Calculated properties

* Ti5SnSi2 (I4/mcm): r2SCAN meta-GGA states at Fermi level with spin-orbit coupling 0.76 per eV per atom
* Mg8RhIr2 (Immm): r2SCAN meta-GGA states at Fermi level with spin-orbit coupling 0.39 per eV per atom, cohesive energy with spin-orbit coupling 3.20 eV/atom
* TiTa5Nb4 (P4/mmm): r2SCAN meta-GGA states at Fermi level with spin-orbit coupling 1.28 per eV per atom, cohesive energy with spin-orbit coupling 6.74 eV/atom
* SnNbSe2 (P-6m2): r2SCAN meta-GGA states at Fermi level with spin-orbit coupling 0.31 per eV per atom